## gas-phase reaction SiI3OC(CH3)(CHC(CH3)(O)) → CH3C(O)CHCCH2 + SiI3OH
transition-state theory on ωB97M-V//PBE0-D3(BJ) with Lindemann falloff results
remark: this method missed its lab check on main-group rates
log10 of the rate constant in s⁻¹ (300 °C, in 100 Pa of N2): -13.6

## SiF₄ on Si-CH₃-terminated α-cristobalite SiO₂(101) (4.9 Si-CH₃ per nm²), associative (non-dissociative) adsorption at 0.61 nm⁻²
ωB97M-V//r²SCAN+rVV10 results
remark: not checked against measurements
adsorption energy (negative if bound): -0.24 eV